Simulation summary

crystal  space group  case  functional  electron affinity χ [eV]  observed
ordered In$_{0.5}$Ga$_{0.5}$As  P3m1, #156  (11-20) slab, t$_{film}$ = 6.3 Å  optB88-vdW  4.39  -
InAlNSb  R3m, #160  (11-20) slab, t$_{film}$ = 3.8 Å  LDA  3.86  -
ordered In$_{0.75}$Ga$_{0.25}$Te  I-42m, #121  (100) slab, t$_{film}$ = 12.4 Å  PBE  4.63  -
InGaN2  -  (11-20) film, about 8 Å thick (on the ordered crystal's own axes), with Y for the outermost In  LDA  2.73  -
β-NaFeO2-type ZnGeN$_{2}$  -  (100) slab, t$_{film}$ = 8.2 Å  PBE  4.30  -
TiO2  Pnma  (010) surface, 3.8 Å film  HSE06  3.70  TiO2 (rutile, P42/mnm): electron affinity 4 eV
rutile HfO$_{2}$  -  (110) slab, t$_{film}$ = 10.4 Å  r2SCAN  3.95  HfO2 (phase not stated): electron affinity 2.7 eV
AlAs  -  (110) film, about 14 Å thick  PBE  4.51  -
Ge  -  (110) slab, slab thickness 4.0 Å, H-passivated  RPBE  3.22  -
ordered Sn$_{0.25}$Si$_{0.75}$  P3m1, #156  (11-20) slab, slab thickness 4.1 Å, H-passivated  PBE  2.85  -
GaBi  -  (110)-oriented slab, ~9 Å thick  PBEsol  3.98  -
Bi$_{4}$AsTe$_{4}$I  C2/m, #12  (010) slab, t$_{film}$ = 6.5 Å  LDA  5.08  -
GeSiN$_{2}$O  P2$_{1}$, #4  (100) slab, t$_{film}$ = 14.4 Å  r2SCAN+rVV10  3.52  -
ordered Si$_{0.5}$Ge$_{0.5}$  R-3m, #166  (11-20) slab, slab thickness 7.9 Å, H-passivated  PBEsol  3.45  -
SrCdSnH$_{2}$  P3m1, #156  (11-20) slab, t$_{film}$ = 7.1 Å  LDA  3.95  -
CrOCl  -  sheet  LDA  5.03  -